DFT results

Cu3Au-type Pt3In, Ir_Pt center, 1 in 24 by r2SCAN meta-GGA → ΔE_sub 0.87 eV
CZTS [No. 121] by GW (G0W0 from r2SCAN) → calculated largest energy gap near the Fermi level 0.500 eV, calculated gap between the highest occupied and lowest unoccupied levels 0.500 eV
yttrium copper silver selenide (Y4CuAg3Se8) [No. 156] by r2SCAN meta-GGA → formation enthalpy -1.42 eV per atom
BaNiCu2 [R3m], (11-20) surface, 4.2 Å film by MS0 → E_vac − E_F 3.26 eV
B3Si [C2/m, No. 12], zinc replacing boron (site 4 of 4), 1 in 48 by r2SCAN meta-GGA → total spin moment per cell 1 μ_B, largest single-site spin moment (m_max) 0.167 μ_B
ordered Cd0.5Zn0.5Te [No. 160] by DFT (PBEsol) → cell length a 4.431 angstrom, cell parameter along the c axis 87.44 angstrom
Fe8N [I4/mmm], (101) surface, 12.4 Å film by DFT (PBEsol) → N(E) within ~0.2 eV of E_F 0.872 states/eV per atom, spin polarization around the Fermi energy -19.94 %, largest single-site spin moment (m_max) 2.869 μ_B
Rh-Ni compound Rh4Ni [No. 87], (100) face, 8.8 Å film by HSEsol → N(E) within ~0.2 eV of E_F 0.966 states/eV per atom
RbBrF2 [No. 194], Te_Br center, 1 in 8 by TASK → total spin moment per cell 1 μ_B, largest single-site spin moment (m_max) 0.490 μ_B
hafnium tantalum niobium carbide (Hf2TaNbC4) [No. 139], Si_C center (next to 4 Hf, 1 Nb and 1 Ta), 1 in 16 by r2SCAN meta-GGA → N(E) within ~0.4 eV of E_F 0.277 states/eV per atom
Nb2Pt3S2Se8 [No. 12] by rev-vdW-DF2 → V/N 20.9 Å³ per atom
InAu3Sn [Pmmn], (100) surface, 7.4 Å film by DFT (PBEsol) → E_vac − E_F 4.36 eV
CuIn [P63/mmc], neutral Cu-on-In antisite, 24-atom cell, Cu-rich by DFT (PBEsol) (remark: doubtful) → defect formation enthalpy ΔH_f 0.50 eV
Zr-Al-Sn compound Zr5AlSn2 [No. 15], Zr_i[0] center, 32-atom cell by MS-B86bl → N(E) within ~0.4 eV of E_F 0.802 states/eV per atom
Ti-Fe-Co-Zn compound Ti6FeCo3Zn2 [No. 107] by PET-OMat-S (machine-learned potential) → formation enthalpy -0.32 eV per atom
TiNiSi2, (100) film, about 11 Å thick (on the ordered crystal's own axes), with Zr for the outermost Ti by HSE06 hybrid DFT → E_vac − E_F 4.15 eV